PBEsol on HSE06 geometries run on Si3N4 on the polar planes of Al0.25Ga0.75N, N vacancy (charge +3; 5.3 Å into the amorphous Si3N4 from the interface at the N face (000-1) of Al0.25Ga0.75N; nearest its centre are N at 2.2 Å, Si at 2.4 Å and Si at 2.6 Å) in a stack (remark: atoms' shifts narrowly missed their lab check; one small model of the interface; includes a wider rearrangement of the stack; atoms move off their sites) finished: initial-state N 1s binding energy shift due to the defect, for a single atom 2.2 Å from the defect centre = 1.40 eV, initial-state Si 2p binding energy shift due to the defect, for a single atom 2.4 Å from the defect centre = 1.07 eV, initial-state Si 2p binding energy shift due to the defect, for a single atom 2.6 Å from the defect centre = 0.37 eV, defect-induced chemical shift of the nitrogen 1s binding energy (initial state, one atom, lower-valued of 2 environments at 2.7 Å from the defect centre) = 0.42 eV, initial-state N 1s core-electron binding energy shift (ΔCEBE) induced by the defect on one atom lying 2.7 Å from its centre, the higher in value of 2 classes at that radius = 0.58 eV, defect-induced chemical shift of the nitrogen 1s binding energy (initial state, one atom, lower-valued of 2 environments at 2.8 Å from the defect centre) = 0.70 eV